Task: estimate the rev-vdW-DF2 result for the band of the O-H stretch of hydrogen-bonded OH bonded to Si (one mode per cell) at the reacting site after the step Hf-O-H* + HfCl4 → Hf-O-HfCl3* + HCl (earlier: HfCl4 binds at O-H and loses Cl as HCl, then H2O replaces the grafted group's Cl with OH, releasing HCl (three times)) on alpha-cristobalite SiO<sub>2</sub> (101) surface carrying 4.9 × 10¹⁴ single silanols/cm² (A<sub>cell</sub> = 1.6 nm²) (remark: the product may have lower forms).
Answer: mean length of the stretching bonds 0.985 Å

Task: estimate the rev-vdW-DF2 result for the band of the symmetric Si-H stretch of SiH2 bonded to C and Si (one mode per cell) at the reacting site after the step SiH3CH3(g) → SiH2CH3* + H* (at an adatom and the nearest rest atom (bare Si and bare Si)) on clean Si(111)-2×2 with adatoms (A<sub>cell</sub> = 1.5 nm²) (remark: the product may have lower forms).
Answer: mean length of the stretching bonds 1.502 Å

Q: What does rev-vdW-DF2 give for the band of the symmetric N-H stretch of hydrogen-bonded NH2 bonded to Si (one mode per cell) at the reacting site before the step N-MoF5* + NH3 → N-MoF4(NH2)* + HF (earlier: MoF6 binds at N-H and loses F as HF; one surface proton had also moved) on β-Si3N4(0001) with 6.0 NH2 and 6.0 NH per nm² (1.5 nm² cell)?
A: The mean length of the stretching bonds is 1.023 Å.